Compound, Symmetry, System, Theory, Remark, Result
"isolated F adatom on clean, distorted cubic TaN(100)", -, -, rev-vdW-DF2, "a soft, vacancy-free slab, unlike the real crystal", shortest interatomic distance to Ta at the equilibrium adsorption site (lowest in energy) 1.93 Å; height above the topmost atom of the clean surface at the most stable adsorption site 1.61 Å; QTAIM (Bader) charge at the minimum-energy site -0.69 e; absolute Hirshfeld spin moment of the adatom at its most stable site 0.00 Bohr magnetons
bare (0001)-oriented β-Si3N4 surface, -, "C atom (in CH3; bonded to 3 H, and to Si of the surface; one of 3 alike) of reacted AlMe3 (split into Al (on N) and 3 × CH3 (on Si)), adsorbed at an areal density of 0.67/nm²", HSE06 ΔSCF on r2SCAN+rVV10 geometries, "its lab check passed, but had no case like this; the surface is metastable, as it has a lower form; other products may be lower", carbon 1s ionisation energy referred to the adsorbate-free surface's vacuum level after calibration against a single measured line 289.44 eV
Ir_6 on clean RuAl(110), -, most stable of the structures adsorbed flat, GGA-PBEsol, -, shortest intracluster Ir–Ir distance 2.40 Å; shortest distance to a surface Al atom 2.45 Å; Bader charge transfer from the cluster to the support (positive when the cluster loses electrons) -2.73 e; cluster net spin magnetic moment from Hirshfeld analysis 0.0 Bohr magnetons; adhesion energy from a single-point free-cluster reference at the supported geometry (positive if bound) 20.24 eV
gas-phase dissociative electron attachment e⁻ + CuCl(CNMe) → Cu(CNMe)⁻ (as loosely held pieces) + Cl, -, CNMe: methyl isocyanide, CCSD(T)//ωB97X-D3(BJ), not checked against measurements, thermochemical reaction threshold ΔE(0 K) 4.44 eV
the gas-phase ion-pair formation e⁻ + SiH(SH) → SiH⁺ + SH⁻ + e⁻, -, -, PBE0-D3(BJ)//ωB97X-D3(BJ), not checked against measurements, thermochemical reaction threshold ΔE(0 K) 9.70 eV
clean Ru(0001) surface, -, "Hf(NO3)4 adsorbed on a full inhibitor layer of butanethiol (bound by BuSH → C4H9S* + ½ H2; 5.7 per nm²), 1.57 nm² surface unit cell", rev-vdW-DF2//r2SCAN+rVV10, "not checked against measurements; the adsorbed precursor is ionized, so this holds only at about one per cell", molecular adsorption energy (negative if bound) -0.79 eV
gas-phase protolysis Pt(acac)2 + HCl → Pt(acac)Cl + Hacac, -, "Hacac: acetylacetone (enol), acac: acetylacetonate", ωB97M-V//ωB97X-D3(BJ), -, Eckart tunneling coefficient of the highest-lying transition state at 100 °C 1; Eckart tunneling coefficient of the highest-lying transition state at 200 °C 1; Eckart tunneling coefficient of the highest-lying transition state at 300 °C 1; Eckart tunneling coefficient of the highest-lying transition state at 400 °C 0.99
TiCl2 on Si-terminated C54 TiSi2(111) with 13.2 preadsorbed Si atoms per nm², -, 1.36 nm² surface supercell, optB88-vdW//rev-vdW-DF2, the same calculation in rev-vdW-DF2 missed its lab check on clean surfaces; the search may have missed a lower arrangement of the layer, "formation energy relative to Ti(s), HCl(g) and H2(g) -3.98 eV"
surface dissociation step N2H4* + * → NH2NH* + H* on Hf/N-terminated HfN(100), -, -, optB88-vdW//rev-vdW-DF2, "the same calculation in rev-vdW-DF2 missed its lab check; the barrier may be too low, as DFT didn't follow the whole path", transition-state energy referenced to the vapor-phase reactant -0.79 eV
orthorhombic RhSi, Pnma, "freestanding nanowire (growth direction [100], diameter 0.43 nm), 6 atoms/cell, cell formula Rh3Si3, 300 K, I ∥ wire axis", PBEsol + non-self-consistent spin-orbit coupling on rescaled r2SCAN geometries, not checked against measurements; partly reconstructed from the ideal cut, ballistic conductance Gb with EF shifted by -0.2 eV 0.971 G₀; ballistic conductance Gb with EF shifted by -0.1 eV 0.997 G₀; ballistic conductance Gb with EF shifted by +0.1 eV 0.998 G₀; ballistic conductance Gb with EF shifted by +0.2 eV 0.933 G₀
monoclinic InGaZnO4, P2/m, "Sn-on-Ga substitution neighboring a N-on-O substitution, Ga and Zn ordered in rows, charge +1, spin 1/2, on the O site with 2 Ga and 2 Zn at a mean 2.03 Å, about C1 symmetry, nucleus: Zn with 4 O at 1.93 to 2.04 Å, 2.52 Å from the atom with the most spin", r2SCAN on HSE06 geometries, "the sign means little, as η is near 1", ⁶⁷Zn electric quadrupole coupling e²qQ/h 9.69 MHz
amorphous In-Zn oxide (In:Zn = 1:2), -, "Zn atom (bonded to 3 O at 1.94 to 1.95 Å), defect-free, quenched sample 2", r2SCAN with semicore states, such values missed their lab check; a learned potential made the glass, ⁶⁷Zn NQCC (C_Q) 50.4 MHz